Formula; Space group; System; Theory; Remark; Result
ordered Sn₀.₁₂₅Ge₀.₈₇₅Se; Pm, no. 6; neutral Se vacancy (site 8 of 8), 32-site supercell; HSE06; -; "computed widest gap near the Fermi level 0.687 eV; computed gap between filled and empty levels 0.687 eV"
MgCdCoAs2O8; P1; -; r2SCAN; doubtful; hole mass (harmonic mean over directions) 5.250 m_e
ordered Ga₀.₂₅Al₀.₇₅As; P3m1, no. 156; neutral Al antisite on the As site (site 4 of 4), 32-site supercell; PBEsol; doubtful; net spin moment of the cell 0.098 μB
TiGeO₄; P2₁2₁2, no. 18; neutral O vacancy (next to 1 Ge and 2 Ti), 24-atom simulation cell, with respect to the elemental phases; r2SCAN; -; defect formation energy 5.45 eV
ScSCl; Pmmn, no. 59; two-dimensional structure, 2-layer stack; HSE06+D3; -; "computed smallest direct gap 3.227 eV; hole mass (harmonic mean over directions) 0.448 m_e"
ZnPS₃; R3̄, no. 148; O dopant on a S site, 1/24 substitution; r2SCAN+D3(BJ); -; "lattice constant a 5.921 Å; lattice constant c 19.22 Å; mean distance from the doped site to its nearest neighbour 1.527 Å; change in volume per atom -0.864 %"
TaRuCo₂(100) surface; I4/mmm, no. 139; 3.7-Å-thick slab; LDA; doubtful; work function 4.16 eV
Ti₃Rh₂In₃; P6̄2m, no. 189; Ta dopant on a Ti site, 1/9 substitution; PBEsol; -; density of states within about 0.4 eV of the Fermi level 0.688 states/eV per atom